{"formula": "hydrogen interstitial in low-density a-InGaZnO4 with a density of 5.53 g cm⁻³", "case": "charge -1, H coordinated by Zn at 1.75 Å and In at 1.95 Å, nearest-neighbour O of H at 2.62 Å", "xc": "DFT-r2SCAN", "remark": "a learned potential made the glass; this method's wavenumbers just missed their lab check", "highest harmonic wavenumber of H [1/cm]": 1444, "Bader charge on H [e]": -0.47}